According to DFT-HSE06, the (110) surface plane of Cd₂OS (space group I4̄2d, No. 122) (7.7 Å thick film) has an E_vac − E_VBM of 6.43 eV.